Computed values

Q: What does AM05 give for Mo2Ru3 (space group I4/mmm)?
A: The density of states within about 0.2 eV of the Fermi level is 1.204 states/eV per atom.

Q: What does PBEsol+SOC give for PdNO2Cl6 (space group Cmmm) (pressure: 1.5 GPa)?
A: The density of states within about 0.2 eV of the Fermi level is 0.811 states/eV per atom, the largest spin moment on one atom is 0.088 μB and the largest orbital moment on one atom, in size is 0.005 μB.

Task: estimate the GFN1-xTB (tight binding) result for NbS2 (space group R-3m).
Answer: density of states within about 0.2 eV of the Fermi level 1.086 states/eV per atom and mean Fermi velocity 1.945 10⁵ m/s

Q: What does r²SCAN give for In3Al2NAs4 (space group R3m)?
A: The density of states within about 0.2 eV of the Fermi level is 0.076 states/eV per atom.

Q: What does r²SCAN give for IrPtNiSi3 (space group R3m) (constrained to the CoPtNiSi3 lattice)?
A: The density of states within about 0.2 eV of the Fermi level is 0.411 states/eV per atom.

Q: What does WC give for FeTaF6 (space group Fm-3m)?
A: The density of states within about 0.2 eV of the Fermi level is 0.595 states/eV per atom, the spin polarisation near the Fermi level is -100 % and the largest spin moment on one atom is 3.208 μB.

Task: estimate the GGA-PBEsol result for Zn2Al (space group Cmmm).
Answer: density of states within about 0.2 eV of the Fermi level 0.282 states/eV per atom

Task: estimate the revTPSS result for Li3MoSe3F3 (space group R3).
Answer: density of states within about 0.2 eV of the Fermi level 0.037 states/eV per atom

Q: What does r2SCAN+D4 give for InGa2N2As (space group Imm2)?
A: The density of states within about 0.2 eV of the Fermi level is 0.104 states/eV per atom.

Q: What does r²SCAN give for YIrPO (space group P4/nmm)?
A: The density of states within about 0.2 eV of the Fermi level is 0.215 states/eV per atom.

Task: estimate the r²SCAN result for MoSi2-type Au2Al ((001)-plane biaxial strain: -0.5%).
Answer: density of states within about 0.2 eV of the Fermi level 0.221 states/eV per atom, mean Fermi velocity 12.33 10⁵ m/s, energy relative to the unstrained cell 0.383 meV/atom and mean in-plane stress, positive in tension -0.777 GPa

Q: What does rev-vdW-DF2 give for Au2Ag2SnSb (space group R3m)?
A: The density of states within about 0.2 eV of the Fermi level is 0.326 states/eV per atom.